Simulation summary

## (101) face of alpha-cristobalite SiO2 carrying 4.9 hydroxyls per square nanometre as single silanols, surface O atom (bonded to Si, and to Si of the adsorbate; 0.4 Å below the adsorbate-free surface's top heavy atom) beside the adsorbed product of the step O-H* + Si(nPr)(OMe)3 → O-Si(nPr)(OMe)2* + MeOH, adsorbed at an areal density of 0.61/nm²
r2SCAN+rVV10 results
remark: the product may have lower forms
d(O–Si): 1.61 angstrom
bond length between surface O and adsorbate Si: 1.62 angstrom